DFT results

α-cristobalite SiO2(101) with 4.9 single silanols per nm², band of the O-H stretch of weakly hydrogen-bonded OH bonded to Al and Si (one mode per cell) at the reacting site after the step O-SiMe3* + AlMe2(OiPr) → O-AlMe(OiPr)* + SiMe4 (earlier: SiMe3(NMe2) binds at O-H and loses NMe2 as HNMe2), 1.6 nm² cell by rev-vdW-DF2 (remark: the product may have lower forms) => average length of the bonds undergoing the stretching vibration 0.987 Å
amorphous phase of In-Ga-Zn-O with 3:1:1 cation stoichiometry, In atom (bonded to 5 O; 2.97 Å from the defect) at an O vacancy with one H 3.9 Å away (charge +1; as H on metal; the missing O was bonded to 1 In and 3 Zn; the metals nearest to the vacant site are Zn at 2.0 Å, Zn at 2.1 Å, Zn at 2.4 Å, In at 2.5 Å and In at 3.0 Å) by r²SCAN (remark: such values missed their lab check, which had only other elements; a learned potential made the glass) => C_Q(¹¹⁵In) -173 MHz, electric-field-gradient (EFG) asymmetry η 0.57
reaction SiH3N(CH3)2* → N(CH3)2* + SiH3* on Si-terminated C54-TiSi2(111) precovered with 3.7 N(CH3)2 per nm², 1.36 nm² surface supercell by harmonic transition-state theory on rev-vdW-DF2 (remark: this method missed its lab check on clean surfaces' barriers; an adsorbed state may be short-lived; it may split as it lands; the layer rearranges into a higher form than its reference, and a lower one may exist; the barrier may be far too high, as the top wasn't joined to the reactant; no saddle, as the path falls straight to the products; may be too fast, as any rise to the separated fragments isn't counted) => lg(k_fwd/s⁻¹) at 200 °C -1.8, lg(k_fwd/s⁻¹) at 300 °C 0.2, lg(k_fwd/s⁻¹) at 400 °C 1.6
Pt2Si (I4/mmm), in tension along [100], other stresses relaxed by r²SCAN => ε_trans along [010] at ε_axial = +1% -0.6 %, ε_trans along [010] at ε_axial = +2.5% -1.4 %, ε_trans along [010] at ε_axial = +5% -2.9 %, ε_trans along [010] at ε_axial = +7.5% -4.1 %, ε_trans along [010] at ε_axial = +8.8% -4.7 %, ε_trans along [010] at ε_axial = +9.4% -5.0 %
monoclinic ZrO2, substitutional F on the O site next to substitutional Mg on the Zr site, q = -1, 3-fold coordinated O site, host O–Zr bond lengths 2.05–2.16 Å by r²SCAN => average Bader charge of 2 O atoms 2.2 Å from the defect center -1.32 e, net Bader charge of one oxygen atom located 2.3 Å from the centre of the defect -1.34 e, net Bader charge of one oxygen atom located 2.6 Å from the centre of the defect -1.38 e, net Bader charge of one oxygen atom located 2.7 Å from the centre of the defect -1.38 e, net Bader charge of one zirconium atom located 2.9 Å from the centre of the defect 2.66 e, net Bader charge of one zirconium atom located 3.1 Å from the centre of the defect 2.66 e
HfO2 (Pca21), Al on Hf's site next to Sc on Hf's site, charge -1, spin 1/2, about C1 symmetry by r²SCAN on HSE06 geometries (remark: this charge is never the stable one; the electron may be partly the host's own) => net spin magnetization summed over all Al sites -0.01 electrons, net spin magnetization summed over all Hf sites -0.01 electrons, net spin magnetization summed over all O sites 1.02 electrons, net spin magnetization summed over all Sc sites 0.00 electrons
Mo (Im-3m), Ni-O pair (Ni on Mo's site and interstitial O), 108-site supercell by r²SCAN (remark: not checked against measurements; the interaction reaches far, so further shells and periodic images may matter) => maximum binding energy among the configurations examined (attraction positive) 1.168 eV
amorphous In-Ga-Zn oxide (In:Ga:Zn = 1:1:4), Zn atom (bonded to 4 O; 3.72 Å from the defect) at an O vacancy holding one H (charge -1; as H on metal; the missing O was bonded to 2 Ga and 2 Zn; nearest metals Zn at 1.3 Å, Ga at 1.9 Å, Ga at 2.4 Å, Zn at 2.5 Å and Zn at 2.9 Å) by HSE06 on r²SCAN geometries (remark: such values missed their lab check; a learned potential made the glass; metals trap two of the electrons, and in HSE06 such forms are almost never as stable as charge +1) => electric quadrupole interaction constant C_Q(⁶⁷Zn) 23.4 MHz